Calculated properties

DFT (LDA) predicts that zincblende zinc sulfide has a calculated largest energy gap near the Fermi level of 2.199 eV and a calculated energy gap between occupied and unoccupied states of 2.199 eV. Experimentally, ZnS (F-43m) has a band gap of 3.6 eV (β, 0 K).

DFT-HSE06 predicts that LiAlPb2O6 (R3) has a calculated largest energy gap near the Fermi level of 2.046 eV and a calculated energy gap between occupied and unoccupied states of 2.046 eV.